## gaseous dioxane, name: 1,4-dioxane
ωB97X-D3(BJ) results
r_min(C–H bond): 1.101 Å
maximum C–H bond length: 1.108 Å
carbon–carbon bond length: 1.521 Å
distance between bonded carbon and oxygen atoms: 1.420 Å

## polar orthorhombic (Pca21) HfO2 with Ti on 18.8% of the cation sites, stress-free, one quasi-random Hf26Ti6O64 cell, uniform polarization reversal with the polar and spacer layers swapping roles
r2SCAN+rVV10 results
volume per cation at the transition state: 34.05 Å³
calculated electronic band gap (at the transition state): 3.53 eV

## Al₂SiO₅ with an amorphous structure, reaction Al-O + H2O → Al-OH + H-O of one molecule with one Al-O bond, lowest found in a search over such bonds
rev-vdW-DF2 on r2SCAN+rVV10 geometries results
remark: the same calculation in r2SCAN+rVV10 missed its lab check on reaction energies; a learned potential made the glass; the search is unsure in glasses with a metal; the attacked bond doesn't fully break
energy change on reaction, starting from the free gas and the gas-free glass (negative when favoured): -1.64 eV

## amorphous mixed oxide of indium, gallium and zinc in the atomic proportions 1:1:2, Zn atom (bonded to 5 O at 2.01 to 2.24 Å), defect-free, quenched sample 4
LAK on r2SCAN geometries results
remark: such values missed their lab check; a learned potential made the glass
⁶⁷Zn C_Q: -8.6 MHz

## O_i at the asymmetric 70° GB (10 6̄ 4̄ 1)/(8 6̄ 2̄ 9̄), hcp Ru, site ranked 3 of 137 from the most stable by a learned potential, 0.99 solute atoms per nm²
DFT-r2SCAN results
closest O-Ru approach: 2.00 Å
Bader charge of the O solute: -0.97 e
O solute Voronoi volume: 11.5 Å³

## CsCl-type RuAl(110) / 4 atomic planes of bcc W(110) / CsCl-type RuAl(110) junction, listed from the bottom up, matched at 2:4:2 surface cells, strained by up to 3.9%, close-packed rows parallel
DFT-r2SCAN results
remark: an idealized interface
interlayer spacing (between the W and the upper RuAl): 2.22 Å
shortest W–Al bond length across the W/top RuAl interface: 2.78 Å
shortest W–Ru bond length across the W/top RuAl interface: 2.61 Å

## bare Mo(110) versus amorphous SiO2 with 4.1 OH per nm², initial uptake of MoCl5 after the inhibitor pyridine (100 Pa; a full layer wherever it stays), precursor at 10 Pa
transition-state theory on optB88-vdW//r2SCAN+rVV10 (no better than guessing on published processes) results
remark: r2SCAN+rVV10 missed its lab check on sticking probabilities; first steps on ideal surfaces, not a film's selectivity; one patch of a glass that a learned potential made; the limits are for a further step that takes 1 s or no time; the slab has a lower form; this approach missed its lab check on selectivity; uptake on Mo(110) may be too high; uptake on SiO2 may be too low
minimum log10 ratio of the uptake rate on Mo(110) to that on SiO₂ at 400 °C: -6.3
minimum log10 ratio of the uptake rate on Mo(110) to that on SiO₂ at 550 °C: -7.8
upper limit of log10(R_Mo(110)/R_SiO₂) for uptake at 400 °C: 0.4
upper limit of log10(R_Mo(110)/R_SiO₂) for uptake at 550 °C: 1.0

## chlorinated monoclinic HfO2(-111), with 9.2 Cl per nm², top Hf atom (originally bonded to 4 O and 3 Cl) carrying 3 Me2amd (the surface has 3 Cl fewer; Me2amd = N,N'-dimethylacetamidinate), 1.31 nm² cell
r2SCAN+rVV10 results
remark: includes the strain of a crowded layer
atoms-in-molecules (AIM) Bader charge of Hf: 2.59 e
sum of the Bader charges of the ligands: -1.79 e
outward relaxation of the Hf atom: 3.97 Å
minimum Hf-surface bond length: 2.71 Å
number of bonds still linking the Hf atom to the surface: 2